Simulation summary

- orthorhombic ordered GeS0.5Se0.5 (Pmc21), nanosheet, 2L: DFT-LDA (remark: doubtful) electron affinity χ 3.75 eV
- ordered In0.25Ga0.75Se, nanosheet: PBE+D3(BJ) (remark: doubtful) electron affinity χ 3.99 eV
- Ca2SrPBi, thin film exposing the (110) face, thickness ≈ 9 Å, indices referred to the ordered cell, Sb substituted for the outermost Bi: PBE+D3 electron affinity χ 3.23 eV
- monoclinic PbGeS3 (P21/c), nanosheet, thickness 1 layer: DFT-LDA electron affinity χ 3.98 eV
- rhombohedral ordered HgS0.2Se0.4Te0.4 (11-20) surface (R3m), film thickness 8.8 Å: r2SCAN meta-GGA electron affinity χ 4.46 eV
- ZrTiO4 (C2/m), (100) surface, 6.1 Å film: DFT-LDA electron affinity χ 4.40 eV
- NaBiS2 (Fdd2), (010) surface, 5.8 Å film: DFT (PBEsol) electron affinity χ 3.98 eV
- monoclinic ordered In0.5Ga0.5P0.5As0.5 (010) surface (Cm), film thickness 8.2 Å: HSE06@PBE electron affinity χ 3.66 eV
- thortveitite (scandium disilicate), (110) slab, film thickness 10.2 Å: DFT (PBEsol) electron affinity χ 3.03 eV
- monoclinic InTaS2Se2 (Pm), nanosheet, 2L: PBE+D3(BJ) (remark: doubtful) electron affinity χ 5.48 eV
- ordered In0.5Ga0.5Se0.5Te0.5, nanosheet: DFT (PBEsol) (remark: doubtful) electron affinity χ 4.49 eV
- Cu3AlIn2O6 (C2/m), (010) surface, 9.5 Å film: DFT (PBE) electron affinity χ 3.71 eV
- Ga2AlPAs2 (Imm2), (010) surface, 17.8 Å film: HSE06@PBE electron affinity χ 4.03 eV
- trigonal GaAlNAs (11-20) surface (P3m1), film thickness 7.2 Å: r2SCAN meta-GGA electron affinity χ 4.36 eV
- hexagonal magnesium tin nitride (11-20) surface (P-6m2), film thickness 7.5 Å: WC electron affinity χ 4.50 eV
- HfSn3S8, nanosheet: HSE06 hybrid DFT electron affinity χ 5.57 eV
- orthorhombic In3PAsSb (100) surface (Imm2), film thickness 10.9 Å: r2SCAN meta-GGA electron affinity χ 4.03 eV
- rhombohedral B4N3P (R-3m), nanosheet, 2L: PBE+D3(BJ) electron affinity χ 3.19 eV
- ZrGeO4 (I41/a), (001) surface, 5.3 Å film: HSE06@PBE electron affinity χ 3.10 eV
- monoclinic Al6P2As3Sb (010) surface (Cm), film thickness 12.1 Å: PW91 electron affinity χ 3.76 eV
- Al2BN3 (Cmc21), (100) surface, 4.5 Å film: r2SCAN+D4 electron affinity χ 2.40 eV
- wurtzite indium phosphide (11-20) surface (P63mc), film thickness 10.4 Å: PBEsol+D3 electron affinity χ 4.16 eV; vs measured: InP (zinc blende, F-43m): electron affinity 4.38 eV (300 K)
- trigonal HfSSe (P3m1), nanosheet, thickness 1 layer: DFT-LDA (remark: doubtful) electron affinity χ 5.26 eV
- HfSnS4 (Imma), (110) surface, 5.2 Å film: DFT (PBE) electron affinity χ 4.86 eV
- BiSbSeTe2, nanosheet: DFT (PBEsol) electron affinity χ 4.48 eV
- monoclinic tungsten sulfoselenide (C2/m), nanosheet, 2L: HSE06@PBE electron affinity χ 3.39 eV
- HfZr2S6 (P-3m1), (11-20) surface, 9.4 Å film: r2SCAN meta-GGA electron affinity χ 4.87 eV
- trigonal ordered Ge0.5SiSn0.5C (11-20) surface (P3m1), film thickness 7.1 Å: PBE+D3 electron affinity χ 4.12 eV
- tetragonal ordered CsBr0.5I0.5 (110) surface (P4/mmm), film thickness 6.2 Å: r2SCAN meta-GGA electron affinity χ 0.98 eV
- In2TeS (Pmn21), (100) surface, 4.2 Å film: HSE06 hybrid DFT electron affinity χ 4.09 eV
- InGa2Al3Te6, sheet: PBEsol+D3 (remark: doubtful) electron affinity χ 3.49 eV
- W2MoTe4Se2, sheet: revTPSS electron affinity χ 3.56 eV